Ni2FeSbO6 in R3
functional: PBE0
energy of formation: -1.5 eV/atom